Task: estimate the CCSD(T)//ωB97X-D3(BJ) result for gaseous W(CO)4 (name: tetracarbonyltungsten).
Answer: EA_adiab 1.97 eV